Calculated properties

| crystal | symmetry | system | functional | remark | result | experimental value |
|---|---|---|---|---|---|---|
| orthorhombic Bi1 Ga3 Pt4 Sr2 | No. 21 | neutral vacancy on the Ga sublattice (4-fold site), cell size N$_{atoms}$ = 30 | HSE06 hybrid DFT | - | DOS within ~0.4 eV of E$_{F}$ 0.393 states/eV per atom | - |
| Ag1 P2 S6 V1 | - | neutral P on the S site (site 2 of 3) in a sheet, cell size N$_{atoms}$ = 20 | DFT (PBEsol) | not the ground state | thickness between the outermost atoms 4.199 Å; largest atomic shift in the host crystal 0.527 Å | - |
| Mg2Cd3HgS6 | Cm | - | HSE06 hybrid DFT | - | theoretical widest DOS gap near the Fermi level E$_{F}$ 2.275 eV; theoretical HOMO-LUMO gap 2.275 eV | - |
| triclinic H2 I2 O3 Pb3 | No. 2 | neutral vacancy on the H sublattice, cell size N$_{atoms}$ = 40 | HSE06 hybrid DFT | - | theoretical widest DOS gap near the Fermi level E$_{F}$ 2.930 eV; theoretical HOMO-LUMO gap 0.000 eV | - |
| cubic Cr1 Rh3 (1 1 1) | No. 221 | thickness t = 4.3 Å | r2SCAN meta-GGA | doubtful | avg. NN distance r$_{NN}$ 2.593 Å; slab thickness between the outermost nuclei 2.114 Å; minimum interatomic distance 2.593 Å | - |
| Nb2Pd | Fmmm | (100) surface, 7.2 Å film | DFT (PBEsol) | - | DOS within ~0.2 eV of E$_{F}$ 1.063 states/eV per atom | - |
| NbSe2 | P63/mmc | Pd substituting for Nb (site 2 of 2), 1 in 16 | r2SCAN+SOC | doubtful: it includes the strain energy of another functional's geometry | energy of substitution 2.17 eV | - |
| orthorhombic Cu1 Ga2 Sc1 (0 1 0) | No. 63 | thickness t = 9.6 Å | DFT (PBEsol) | - | surface energy γ 1.31 J/m² | - |
| tetragonal Au1 Cu4 (1 1 0) | No. 87 | thickness t = 8.3 Å | PET-OMat-S (machine-learned potential) | - | surface energy γ 1.53 J/m² | Cu0.8Au0.2 (alloy): mean surface energy = 1.16 J/m² (1123 K) |
| orthorhombic HfO$_{2}$ (hafnium dioxide) | No. 31 | (0 1 0) surface plane, thickness t = 10.2 Å | HSE06 hybrid DFT | - | surface energy γ 0.89 J/m² | - |
| tetragonal Al1 Ca2 Sr1 (1 1 0) | No. 123 | thickness t = 10.7 Å | HSE06 hybrid DFT | - | DOS within ~0.2 eV of E$_{F}$ 0.591 states/eV per atom | - |
| Au2BrI | - | sheet | DFT (PBEsol) | doubtful | CBM depth below vacuum 2.98 eV | - |